Computed values

When the CuPt-ordered Ga2PAs(11-20) surface (space group R3m) (film thickness 7.8 Å) is calculated with GGA-PBE, the calculated bandgap is 1.2 eV. Experimentally, bulk GaP0.5As0.5 (alloy, F-43m) has a band gap of 2.05 eV.
We ran GGA-PBEsol on the Ba2LaNbO6(0 1 0) surface (space group C2/m) (film thickness 6.1 Å) and found that its surface energy γ is 0.9 J/m².
We ran r²SCAN on a (111)-oriented film of Rb2S (about 9 Å thick, with potassium in place of the outermost rubidium) and found that its conduction band minimum below the vacuum level is 1.1 eV.
We ran PET-MAD-S 1.6+D3(BJ) (machine-learned potential) on a nanosheet of BiSbTe3 (space group C2/m) (2-layer) and found that its cleavage energy E_cl is 0.3 J/m².